DFT results

## monoclinic RhCu3Al8 in C2, no. 5, V_Al× (site 4 of 4), 36-site supercell, all Δμ = 0 relative to the elemental phases
WC results
remark: doubtful: it includes the strain energy of another functional's geometry
formation energy: 2.0 eV

## trigonal In2GaSb3 in P3m1, no. 156, V_In× (site 2 of 2), 24-site supercell, all Δμ = 0 relative to the elemental phases
PET-OMAD-S (machine-learned potential) results
formation energy: 2.1 eV

## rhombohedral ordered AlSe0.5S0.5 in R3m, no. 160, S_Se×, 28-site supercell, all Δμ = 0 relative to the elemental phases
PBE+D3(BJ) results
formation energy: -0.6 eV

## monoclinic Ga2AlAs2Sb in Cm, no. 8, As_Al× (site 1 of 2), 36-site supercell, all Δμ = 0 relative to the elemental phases
PET-OMat-S (machine-learned potential) results
formation energy: 1.8 eV

## orthorhombic ZrO2 in Pca21, no. 29, H_i×, 24-site supercell, μ_O at the O-rich limit
PBEsol results
formation energy: 2.1 eV

## ZrSnS2Se2, S_Se× in a sheet, 36-site supercell, all Δμ = 0 relative to the elemental phases
PBE results
formation energy: -0.2 eV

## monoclinic BiSb3Te6 in Cm, no. 8, V_Te× (site 2 of 6), 30-site supercell, all Δμ = 0 relative to the elemental phases
r2SCAN+D3(BJ) results
formation energy: 1.7 eV

## monoclinic Co2PtPdSi4 in Pm, no. 6, Pt_Co× (next to 2 Co, 2 Pd and 6 Si), 32-site supercell, all Δμ = 0 relative to the elemental phases
PBEsol results
formation energy: -0.1 eV

## rhombohedral ScGaAl2Se6 in R3, no. 146, Ga_Al× (site 1 of 2), 40-site supercell, all Δμ = 0 relative to the elemental phases
PET-MAD-S 1.6 (machine-learned potential) results
formation energy: 1.1 eV

## monoclinic Al3SbP2 in Cc, no. 9, Sb_Al× (site 1 of 3), 36-site supercell, all Δμ = 0 relative to the elemental phases
PET-OMat-S (machine-learned potential) results
formation energy: 2.2 eV

## monoclinic ordered SnGe0.5Si1.5N4 in Pm, no. 6, V_N× (site 8 of 8), 28-site supercell, all Δμ = 0 relative to the elemental phases
PBE+D3(BJ) results
remark: doubtful: it includes the strain energy of another functional's geometry
formation energy: 4.9 eV

## trigonal TiSiC2 in P3m1, no. 156, C_Si×, 36-site supercell, all Δμ = 0 relative to the elemental phases
MACE-MPA-0 (machine-learned potential) results
formation energy: 4.3 eV

## rhombohedral ordered InAs0.5Sb0.5 in R3m, no. 160, As_Sb× (site 2 of 2), 32-site supercell, all Δμ = 0 relative to the elemental phases
PBE results
remark: doubtful: it includes the strain energy of another functional's geometry
formation energy: -0.4 eV

## cubic ordered Nb3Al0.5Ga0.5 in Pm-3, no. 200, Al_Nb×, 32-site supercell, all Δμ = 0 relative to the elemental phases
AM05 results
remark: doubtful: it includes the strain energy of another functional's geometry
formation energy: -0.4 eV

## orthorhombic NbMo in Cmm2, no. 35, V_Nb× (site 1 of 3), 24-site supercell, μ_Nb at the Nb-rich limit
MACE-MPA-0 (machine-learned potential) results
formation energy: 3.2 eV

## cubic CuIn5O8 in F-43m, no. 216, V_In× (4-fold site), 28-site supercell, all Δμ = 0 relative to the elemental phases
RPBE results
formation energy: 5.3 eV

## Sn2GeSiO8 in C2/m, neutral O vacancy (next to 1 Ge, 1 Si and 1 Sn), 36-atom cell, from the pure elements
SevenNet-l3i5 (machine-learned potential) results
formation energy: 3.6 eV

## Sn2S3Se in Imm2, neutral Li interstitial, 24-atom cell, from the pure elements
PET-MAD-S 1.6+D3(BJ) (machine-learned potential) results
formation energy: -2.2 eV

## rhombohedral ordered AlP0.5Sb0.5 in R3m, no. 160, V_Al× (next to 1 P and 3 Sb), 28-site supercell, all Δμ = 0 relative to the elemental phases
vdW-DF-cx results
remark: doubtful: it includes the strain energy of another functional's geometry
formation energy: 1.9 eV

## tetragonal Sc2Ni2In in P4/mbm, no. 127, V_Ni×, 30-site supercell, all Δμ = 0 relative to the elemental phases
PBEsol results
formation energy: 0.9 eV

## rhombohedral CoAl in R-3m, no. 166, V_Co×, 32-site supercell, μ_Co at the Co-rich limit
SevenNet-l3i5 (machine-learned potential) results
formation energy: 1.2 eV

## trigonal ordered Cd0.75Zn0.25S in P3m1, no. 156, V_Cd× (site 1 of 3), 32-site supercell, all Δμ = 0 relative to the elemental phases
MACE-MPA-0+D3(BJ) (machine-learned potential) results
formation energy: 3.0 eV

## rutile RuO2, V_O×, 24-site supercell, μ_Ru at the Ru-rich limit
PET-MAD-S 1.6 (machine-learned potential) results
formation energy: 2.1 eV

## fluorite-type NbH2, V_Nb×, 48-site supercell, μ_Nb at the Nb-rich limit
PBEsol results
remark: doubtful: it includes the strain energy of another functional's geometry
formation energy: 2.0 eV